First-principles data

According to r2SCAN with independent particles and HSE06's gap, La2O2Te [I4/mmm, No. 139] (gap: HSE06, wavelength: 589, thickness: 500) has a spread in the absorption edge across light polarizations of 0.80 eV, an α(589 nm) of 0.00 per μm, a photovoltaic efficiency limit for an absorber thickness of 500 nm of 3.4 %, an ion-clamped dielectric constant within the independent-particle approximation (IPA) of 5.98 and an Abbe number of 10.5.

According to r2SCAN with independent particles and HSE06's gap, ZnBaOS [Cmcm, No. 63] (gap: HSE06, wavelength: 589, thickness: 500) has a spread in the absorption edge across light polarizations of 0.41 eV, an α(589 nm) of 0.00 per μm, a photovoltaic efficiency limit for an absorber thickness of 500 nm of 0.2 %, an ion-clamped dielectric constant within the independent-particle approximation (IPA) of 4.57 and an Abbe number of 23.2.

According to r2SCAN with independent particles and G0W0's gap, AlInO3 [P6_3/mmc, No. 194] (gap: G0W0, wavelength: 589, thickness: 500) has a spread in the absorption edge across light polarizations of 0.66 eV, an α(589 nm) of 0.00 per μm, a photovoltaic efficiency limit for an absorber thickness of 500 nm of 0.0 %, an ion-clamped dielectric constant within the independent-particle approximation (IPA) of 3.25 and an Abbe number of 57.4.

According to r2SCAN+U with independent particles and HSE06's gap, Ti6Zn3Li3O16 [P2_1, No. 4] (gap: HSE06, wavelength: 589, thickness: 500) has a spread in the absorption edge across light polarizations of 0.19 eV, an α(589 nm) of 5.54 per μm, a photovoltaic efficiency limit for an absorber thickness of 500 nm of 21.5 % and an ion-clamped dielectric constant within the independent-particle approximation (IPA) of 4.74.